Calculated properties

[N12] tetragonal intermetallic V3Zn2 in I4/mmm, No. 139, uniaxial [110] strain of +1.5%: cell volume per atom = 13.2 A^3/atom